V5RuGe2 in P-4m2, No. 115, Cu atom occupying a Ru lattice site (Cu_Ru), substitution level 1/4; r²SCAN; density of states within about 0.4 eV of the Fermi level 0.652 states/eV per atom
Rh2Co3 in R-3m, (10-11) surface, 4.5 Å film; PBEsol+SOC; magnetic moment 1.4 μB per atom
In4GaAs4Sb(100) slab in I-4m2, No. 119, 8.6 Å thin film; MACE-MPA-0 (machine-learned potential); surface energy 0.4 J/m²
Cd4Sn2Se3S5 in Pm, No. 6; r2SCANh; computed band gap 2.4 eV
Ga3AlBAs5 in Imm2, No. 44; MACE-MPA-0+D3(BJ) (machine-learned potential); formation energy -0.2 eV per atom
HoCuPb in P63mc, (11-20) surface, 4.6 Å film; GGA-PBEsol; spin polarisation near the Fermi level -55.41 %; largest spin moment on one atom 3.454 μB
double perovskite Sr2CoTeO6, Cr atom occupying a Co lattice site (Cr_Co), substitution level 1/4; GGA-PBEsol; net spin moment of the cell 11.07 μB; largest spin moment on one atom 2.472 μB
MgCd2Zn3S6 in Cm, Li substituting for Zn (site 1 of 3), 1 in 9; HSE (remark: doubtful: the run may have ended in a false, metastable or unconverged electronic or spin state); computed gap between filled and empty levels 0.000 eV
Ti4NbN4(100) slab in I4/m, No. 87, 6.7 Å thin film; HSE; work function 2.7 eV
MgAgCuIn in F-43m, No. 216; PET-OMat-S (machine-learned potential); shear modulus (Hill average) 18.29 GPa; Young's modulus (Hill average) 50.80 GPa; elastic constant C11 80.94 GPa; elastic constant C12 73.81 GPa; elastic constant C44 45.31 GPa; Poisson's ratio (Hill average) 0.389
Pt3Pd13 in Amm2, No. 38; r2SCAN-L; density of states within about 0.4 eV of the Fermi level 1.681 states/eV per atom
AgPd11Cu4B2 in Pm, far pair; r2SCAN+rVV10 (remark: doubtful: the cells may differ in a second way, such as a distortion that only some of them made, so their differences needn't come from the stated change); density of states within about 0.4 eV of the Fermi level 0.398 states/eV per atom; interaction energy of the pair (negative for attraction) -0.051 eV